We ran HSE on a (101) film of BaCaAsF (about 8 Å thick (on the ordered crystal's own axes), with Zn for the outermost Ca) and found that its E$_{vac}$ − E$_{CBM}$ is 2.76 eV.